Formula  Case  Method  Remark  Work function [eV]
ZrCl  sheet, two layers, parallel, Cl over Cl  PBE+D3(BJ)  -  3.8
PtClBr  freestanding sheet  r²SCAN+rVV10  doubtful  5.4
iron(II) iodide  freestanding sheet, two stacked monolayers, same orientation, iodine above deeper-lying iodine  rev-vdW-DF2  -  5.1
Ge2SbScSe5  freestanding sheet, two stacked monolayers, same orientation, selenium above deeper-lying selenium  HSE03  doubtful: the step to a band edge, which was taken from another method's bands, may not hold here  4.1
TaS2  sheet, two layers, parallel, S over a deeper S  r2SCAN  -  5.1
GeBiSbS4  sheet, two layers, turned 180°, S over Ge  HSE03  doubtful: the step to a band edge, which was taken from another method's bands, may not hold here  6.5
cobalt dioxide  freestanding sheet, parallel bilayer, O-on-Co stacking  PBE+D3(BJ)  -  7.7
GeBi2Te4  freestanding sheet, bilayer, one layer rotated by 180°, Te directly above Te  PBEsol  doubtful  4.3